First-principles data

crystal	symmetry	method	result
VW2B4	Immm, no. 71	r²SCAN	C44 243 GPa; C55 246 GPa; C66 251 GPa
Pd6Ge2Si	P-62m, no. 189	r²SCAN	palladium 4d density of states at the Fermi energy per eV per palladium atom 0.13; germanium 4s density of states at the Fermi energy per eV per germanium atom 0.059; germanium 4p density of states at the Fermi energy per eV per germanium atom 0.27; silicon 3p density of states at the Fermi energy per eV per silicon atom 0.24